Calculated properties

VPbF6 (space group Fm-3m), element: K | r²SCAN+U | average binding energy Eb of K in the voids of the host lattice: 3.68 eV per atom | V_avg for K intercalation: 3.68 V | volume expansion upon K insertion: 0.9 % | energy of the K-filled structure relative to competing phases: 63 meV/atom | unsigned volume change on potassium uptake, per atom taken up: 1.4 Å³